Within r2SCAN, the (10-10) facet of Ti$_{6}$CuGa$_{2}$ (P-62m, #189) (film thickness 6.3 Å) is found to have a surface energy of 2.2 J/m2.
Within PBEsol, the (010) surface of YbPd2Si (Pnma) (10.3 Å film) is found to have a surface energy of 1.6 J/m2.
Within r2SCAN+SOC, the (110) surface of Ti3MoGa2 (P4/mmm) (6.8 Å film) is found to have a surface energy of 2.0 J/m2.
The (100) surface of YGeS (I4/mmm) (5.6 Å film) was studied in PBEsol, where its surface energy equals 1.2 J/m2.
Within LDA, the (11-20) surface of SrBeAsH (P3m1) (5.9 Å film) (remark: doubtful: it includes the strain energy of another functional's geometry) is found to have a surface energy of 1.0 J/m2.
The (110) facet of TiTaWAl (P4mm, #99) (film thickness 11.5 Å) was studied in WC (remark: doubtful: it includes the strain energy of another functional's geometry), where its surface energy equals 2.5 J/m2.
Within PBEsol, the (10-10) surface of VAu3 (P63/mmc) (9.9 Å film) (remark: not the ground state) is found to have a surface energy of 1.1 J/m2.
Within HSE06, the (100) surface of Ga5As3Sb2 (I-4m2) (6.2 Å film) is found to have a surface energy of 0.6 J/m2.
The (010) surface of Ta2Ti3C5 (Immm) (4.4 Å film) was studied in PET-OMat-S (machine-learned potential), where its surface energy equals 1.7 J/m2.
The (010) facet of Pt$_{2}$NiCuAl$_{6}$ (Cm, #8) (film thickness 8.3 Å) was studied in r2SCAN+rVV10, where its surface energy equals 1.8 J/m2.
Within PET-OMat-S (machine-learned potential), the (11-20) facet of BaMgAuZn (R3m, #160) (film thickness 9.4 Å) is found to have a surface energy of 0.5 J/m2.
Within rigid-ion Morse (force field), the (100) facet of Mg$_{2}$Sn$_{2}$GeO$_{8}$ (C2/m, #12) (film thickness 10.0 Å) is found to have a surface energy of 0.9 J/m2.